DFT results

When tetragonal GaPO4 (gallium phosphate) (I-4) is calculated with DFT-PBEsol, the enthalpy of formation is -2.21 eV per atom. In the lab, GaPO4 (trigonal, P3121) shows a formation enthalpy of -1413 kJ/mol, or -2.441 eV/atom.
We ran DFT-PBE on the orthorhombic ordered Ta0.5Nb0.5N(100) surface (Imm2) (4.4 Å thick) and found that its specific surface energy is 2.98 J/m2.
When the rhombohedral SiC3(11-20) surface (R3m) (4.2 Å thick) is calculated with MEAM (force field), the specific surface energy is 3.11 J/m2.
When a 2D sheet of Al6Te2SSe3 is calculated with HSEsol (remark: doubtful), the ionization potential (IP) is 6.16 eV.
When the orthorhombic ordered Ge0.125Si0.875(010) surface (Cmm2) (H-terminated 19.0 Å slab) is calculated with HSE06@PBE, the ionization potential (IP) is 4.69 eV.
When a 2D sheet of monoclinic W2Mo2S5Se3 (Cm) (1-layer-thick film) is calculated with r2SCAN+D3(BJ) (remark: doubtful), the ionization potential (IP) is 5.52 eV.
We ran PET-OMat-S (machine-learned potential) on a neutral Ge monovacancy in cubic Cr6CdGe (Pm-3) (supercell size: 32 atoms, reference: pure elements) and found that its E_form is 3.17 eV.
We ran HSE06@PBE on the monoclinic ordered ZnS0.5Se0.5(010) surface (Cm) (9.7 Å thick) and found that its ionization potential (IP) is 6.57 eV.